Computed values

compound & space group & functional & remark & largest atomic moment [μB] & magnetisation [T] & lead of parallel spins over the best other order [meV per magnetic atom] \\
\hline
GdInTeO6 & P321, No. 150 & BEEF-vdW & the magnetic order is undecided & 6.82 & 0.22 & 0.0 \\